formula	space group	functional	result	expt.
zinc telluride	P6422	r2SCAN+rVV10	ρ 6.29 g/cm3; signed distance to the hull of all other phases (positive above) 141 meV atom⁻¹; cohesive energy 2.49 eV per atom	ZnTe (F-43m): cohesive energy = 107 kcal/mol; ZnTe (cubic, F-43m): density = 5.51 g/cm³ (298 K)
Mg-Ta-Ru compound MgTaRu2	Fm-3m	DFT-PBE	ρ 11.03 g/cm3; cohesive energy 6.12 eV per atom; total DOS at the Fermi energy 0.76 per eV per atom	-
double perovskite LiBa2OsO6	-	DFT-r2SCAN	ρ 7.09 g/cm3; cohesive energy 5.31 eV per atom; total DOS at the Fermi energy 0.35 per eV per atom	-
calcium cadmium chromium oxide (Ca3CdCr8O16)	Pm	r2SCAN+U	ρ 5.22 g/cm3; signed distance to the hull of all other phases (positive above) 12 meV atom⁻¹	-
UNpO2F4	Pmc21	r2SCAN+rVV10	ρ 10.08 g/cm3; signed distance to the hull of all other phases (positive above) 46 meV atom⁻¹; cohesive energy 6.40 eV per atom	-
cesium thallium fluoride (Cs2TlF5)	Cmcm	DFT-r2SCAN	ρ 4.86 g/cm3; signed distance to the hull of all other phases (positive above) 35 meV atom⁻¹; cohesive energy 3.52 eV per atom	-
cobalt beryllium silicide (Co3Be2Si)	Fd-3m	DFT-r2SCAN	ρ 6.26 g/cm3; signed distance to the hull of all other phases (positive above) 391 meV atom⁻¹; cohesive energy 4.45 eV per atom; total DOS at the Fermi energy 0.46 per eV per atom	-
potassium hexafluorotantalate	P42/mcm	DFT-r2SCAN	ρ 4.14 g/cm3; signed distance to the hull of all other phases (positive above) -42 meV atom⁻¹; cohesive energy 5.27 eV per atom	-
AgY2MnO6	P21/c	DFT-PBE	ρ 6.06 g/cm3; signed distance to the hull of all other phases (positive above) 95 meV atom⁻¹; cohesive energy 5.63 eV per atom	-
alumotantite (aluminum tantalate)	-	DFT-r2SCAN	ρ 7.52 g/cm3; signed distance to the hull of all other phases (positive above) -27 meV atom⁻¹; cohesive energy 7.03 eV per atom	density = 7.47 g/cm³ (alumotantite)
ThPtPb	F-43m	DFT-r2SCAN	ρ 13.04 g/cm3; signed distance to the hull of all other phases (positive above) -72 meV atom⁻¹; cohesive energy 5.83 eV per atom	-
lithium iridium oxide (LiIrO3)	C2/m	DFT-r2SCAN	ρ 7.15 g/cm3; cohesive energy 4.61 eV per atom	-
cerium uranium cobalt boride (Ce2U4Co9B4)	P6/mmm	DFT-r2SCAN	ρ 12.19 g/cm3; signed distance to the hull of all other phases (positive above) 83 meV atom⁻¹; cohesive energy 5.33 eV per atom; total DOS at the Fermi energy 0.51 per eV per atom	-
thallium lutetium oxide (TlLuO2)	R-3m	DFT-r2SCAN	ρ 10.53 g/cm3; signed distance to the hull of all other phases (positive above) 101 meV atom⁻¹	-
barium zinc platinum fluoride (Ba2Zn2Pt2F3)	P4/nmm	DFT-r2SCAN	ρ 8.20 g/cm3; signed distance to the hull of all other phases (positive above) 79 meV atom⁻¹; cohesive energy 4.68 eV per atom; total DOS at the Fermi energy 0.25 per eV per atom	-
tantalum oxytribromide	P42/mnm	r2SCAN+rVV10	ρ 5.63 g/cm3; signed distance to the hull of all other phases (positive above) -8 meV atom⁻¹; cohesive energy 4.78 eV per atom	-
BaSi6N8	Imm2	DFT-r2SCAN	ρ 3.86 g/cm3; signed distance to the hull of all other phases (positive above) -12 meV atom⁻¹; cohesive energy 5.88 eV per atom	-
Tb-Os-Pt compound Tb6OsPt	P21/m	DFT-r2SCAN	ρ 10.24 g/cm3; signed distance to the hull of all other phases (positive above) -2 meV atom⁻¹; total DOS at the Fermi energy 0.96 per eV per atom	-
Ru(SeO3)2	P-1	DFT-r2SCAN	ρ 4.54 g/cm3; cohesive energy 3.96 eV per atom	-
Cs2RbCoF6	Fm-3m	r2SCAN+U	ρ 4.50 g/cm3; signed distance to the hull of all other phases (positive above) -28 meV atom⁻¹	-
cesium chromium selenide (Cs2Cr3Se4)	Fmm2	DFT-PBE	ρ 4.42 g/cm3; cohesive energy 3.38 eV per atom	-
thallium yttrium gold telluride (Tl2YAuTe3)	P-1	r2SCAN+rVV10	ρ 8.14 g/cm3; cohesive energy 3.67 eV per atom	-
NH3Cl2	R3m	r2SCAN+D4	ρ 1.99 g/cm3; signed distance to the hull of all other phases (positive above) 161 meV atom⁻¹	-
Lu2In3	P4/m	DFT-r2SCAN	ρ 9.44 g/cm3; signed distance to the hull of all other phases (positive above) 12 meV atom⁻¹; cohesive energy 3.64 eV per atom; total DOS at the Fermi energy 0.57 per eV per atom	-